compound	case	functional	remark	result
hydrogen at an interfacial interstitial position in the NiGe(101)/Ge(111) contact	2D concentration of 1.79×10¹⁴ atoms per cm²	DFT-r2SCAN	an idealized interface; this method failed its lab check	segregation energy (from the interior of Ge) -1.61 eV; segregation energy (from the interior of NiGe) -0.73 eV; partition energy (inside NiGe less inside Ge) -0.87 eV
interstitial F at the Ti(0001)/4H-SiC(0001) interface	2D concentration of 0.76×10¹⁴ atoms per cm²	DFT-r2SCAN	the contact is strongly strained; the reference site may not be converged; an idealized interface; this method failed its lab check on Si and Ge	segregation energy (from the interior of 4H-SiC) -5.11 eV; segregation energy (from the interior of Ti) -0.17 eV
tellurium substituted for arsenic at the interface of Al$_{0.25}$Ga$_{0.75}$As grown on GaAs(001)	2D concentration of 0.78×10¹⁴ atoms per cm²	DFT-r2SCAN	-	segregation energy (from the interior of GaAs) 0.01 eV; segregation energy (from the interior of Al0.25Ga0.75As) -0.03 eV
O interstitial at the interface between the Ge layer and the underlying Si$_{0.25}$Ge$_{0.75}$(001)	2D concentration of 1.59×10¹⁴ atoms per cm²	DFT-r2SCAN	the alloy is an ordered stand-in	segregation energy (from the interior of Si0.25Ge0.75) 0.02 eV; segregation energy (from the interior of Ge) -1.79 eV; partition energy (inside Ge less inside Si0.25Ge0.75) 1.81 eV; shift of the band offsets (Ge less Si0.25Ge0.75) -0.05 eV